First-principles data

Calculations on Hf₄As₃P (P-3m1, #164) with r2SCAN meta-GGA yield a real dielectric function ε1(633 nm) of -1.7 and an imaginary permittivity ε″ at 633 nm of 20. With r2SCAN meta-GGA, we obtain for Ca₂ScAg₂ (P4/mbm, #127) an unscreened free-electron (Drude) plasma energy of 2.64 eV, a lowest principal unscreened plasma frequency of 2.26 eV, a lowest volume plasmon energy Ep of 4.34 eV, a photon-energy span of the clear window above the plasmon of 0.00 eV, a localised surface plasmon Q factor (−ε1/ε2) for 633 nm light of 0.68 and a total solar absorptance of an opaque surface of 33 %. With r2SCAN meta-GGA, we obtain for LaRu₂Si₂N (I4/mmm, #139) an imaginary dielectric function ε2 (interband only) at 3 eV of 8.8 and an imaginary dielectric function ε2 (interband only) at 5 eV of 6.0. With r2SCAN meta-GGA, we obtain for Ni₈Rh₂Zn (C2/m, #12) a normalized volume derivative of the magnetic moment, (V/M)(dM/dV) of 1.22 and a K of 210 GPa. Calculations on LaAgZn₃ (Cmcm, #63) with r2SCAN meta-GGA (remark: metallic, and in good metals electrons carry most of the heat) yield a K/μ of 3.69, a longitudinal elastic wave velocity (vl) of 3.75 km/s, a S-wave velocity VS of 1.67 km/s, an average sound speed v_avg of 1.89 km/s, a Debye characteristic temperature of 207 K and a theoretical minimum κL of 0.53 W/m-K. With r2SCAN meta-GGA, we obtain for antiperovskite Mg₃AsN (Pm-3m, #221) a valence-band separation Ev1 − Ev2 of 0.00 eV. With HSE06 hybrid DFT, we obtain for Ta₃WSeS₇ (R3m, #160) a magnitude of the largest Ta magnetic moment within atomic spheres of 0.36 Bohr magnetons. With r2SCAN+SOC, we obtain for Pb2NbO2(SeO3)2Cl (P21) a valence-band spin splitting of 2 meV and a conduction-electron spin splitting of 0.00 meV.